DFT results

Task: estimate the PBEsol result for PbSn4STe4 (space group I4/mmm).
Answer: cell volume per atom 30.0 Å³/atom

Task: estimate the PET-OMat-S (machine-learned potential) result for Y2Ni2Al (space group Immm).
Answer: cell volume per atom 18.8 Å³/atom

Q: What does PBEsol give for LaSn2O6 (space group I-42m)?
A: The cell volume per atom is 14.3 Å³/atom.

Task: estimate the PET-OMat-S (machine-learned potential) result for BaCaCuN (space group Cmcm).
Answer: cell volume per atom 24.1 Å³/atom

Task: estimate the PBEsol result for PdPt5Sn8 (space group P2/m).
Answer: cell volume per atom 21.0 Å³/atom

Q: What does r2SCAN give for Ga4PBiSb2 (space group P-42m)?
A: The cell volume per atom is 27.2 Å³/atom.

Task: estimate the r2SCAN result for CaIn3Bi2 (space group C2/c).
Answer: cell volume per atom 29.4 Å³/atom

Task: estimate the r2SCAN result for UB2C (space group Pmma).
Answer: cell volume per atom 10.7 Å³/atom

Q: What does PET-OMat-S (machine-learned potential) give for SrAu2Cu (space group R-3m)?
A: The cell volume per atom is 23.2 Å³/atom.

Task: estimate the PBEsol result for WInO4 (space group P21/c).
Answer: cell volume per atom 12.1 Å³/atom

Task: estimate the r2SCAN result for LaAgS2O8 (space group P-3m1).
Answer: cell volume per atom 14.9 Å³/atom

Q: What does r2SCAN give for LiBS2 (space group I-42d)?
A: The cell volume per atom is 14.8 Å³/atom.

Q: What does PBEsol give for ScSbS (space group P4/nmm)?
A: The cell volume per atom is 21.1 Å³/atom.

Q: What does r2SCAN+D3(BJ) give for AlGaS2I2 (space group Pc)?
A: The cell volume per atom is 29.6 Å³/atom.

Task: estimate the r2SCAN result for PtPd4AgAu3 (space group Imm2).
Answer: cell volume per atom 16.1 Å³/atom

Task: estimate the PBEsol result for MgZn5B2N6 (space group I4/mmm).
Answer: cell volume per atom 10.3 Å³/atom

Task: estimate the rev-vdW-DF2 result for ZrSn2Te2Se4 (space group Cm).
Answer: cell volume per atom 28.6 Å³/atom

Task: estimate the r2SCAN result for Ag2SnTiS4 (space group Pmn21).
Answer: cell volume per atom 23.9 Å³/atom

Q: What does PBEsol give for chalcopyrite ZnSiAs2 (space group I-42d)?
A: The cell volume per atom is 21.4 Å³/atom.

Q: What does MACE-MPA-0 (machine-learned potential) give for BaSrHfS4 (space group I4mm)?
A: The cell volume per atom is 26.8 Å³/atom.

Task: estimate the r2SCAN+rVV10 result for SrCa2Zn3 (space group P4/mmm).
Answer: cell volume per atom 25.5 Å³/atom

Task: estimate the PET-OMAD-S (machine-learned potential) result for La3W2N6 (space group I4/mmm).
Answer: cell volume per atom 14.7 Å³/atom

Task: estimate the PET-MAD-S 1.6+D3(BJ) (machine-learned potential) result for Sr2ZnNBi (space group P21/m).
Answer: cell volume per atom 25.2 Å³/atom

Task: estimate the PET-OMat-S (machine-learned potential) result for SnGe5Se3TeS2 (space group Cm).
Answer: cell volume per atom 24.8 Å³/atom

Task: estimate the r2SCAN+D3(BJ)-ATM result for Sc5GeS5 (space group C2/m).
Answer: cell volume per atom 19.6 Å³/atom

Q: What does r2SCAN give for CsTlCu2Ti2Se6 (space group Pm)?
A: The cell volume per atom is 24.8 Å³/atom.

Task: estimate the HSE06 result for ZrTi3Ni4In2Sb2 (space group C2).
Answer: cell volume per atom 17.5 Å³/atom

Task: estimate the PBEsol result for ordered ZrSi1.25Ge0.75 (space group Cm).
Answer: cell volume per atom 16.8 Å³/atom

Task: estimate the PBEsol result for SnPb2CdTe4 (space group P2/m).
Answer: cell volume per atom 30.9 Å³/atom

Task: estimate the HSE06 result for CoVO4 (space group C2/m).
Answer: cell volume per atom 10.5 Å³/atom

Task: estimate the r2SCAN+rVV10 result for MnNiN2 (space group I-42d).
Answer: cell volume per atom 9.6 Å³/atom

Q: What does PBEsol give for CsGaBr4 (space group Pnma)?
A: The cell volume per atom is 37.5 Å³/atom.